DFT results

[B3LYP-D4/C-PCM with 12 explicit outer waters] aqueous [Ru(C2H7NO)(OH)(H2O)4]⁺, octahedral, singlet, ligand bound by 1 amine N, protonated at alcohol O; ligand, in any protonation state: ethanolamine: mean ruthenium–amine nitrogen bond length = 2.115 angstrom, ⟨r(Ru–OOH)⟩ = 2.126 angstrom, mean ruthenium–oxygen distance for inner-sphere water ligands = 2.182 angstrom, number of hydrogen bonds donated to outer-sphere water molecules = 8, H-bond count with outer waters (solute as acceptor) = 5